DFT results

CF2 adsorbed on fluorinated rutile SnO2(110), with 4.7 terminal F and 4.7 bridging F per nm², coverage 0.78 per nm², intact
functional: r²SCAN+rVV10
remark: at best metastable, as a reacted form is lower in r2SCAN+rVV10; a bond of the surface opens
closest bonding distance of adsorbate C to surface Sn: 2.23 Å
closest bonding distance of adsorbate C to surface F: 1.53 Å
largest change in C–F bond distance upon adsorption: -0.007 Å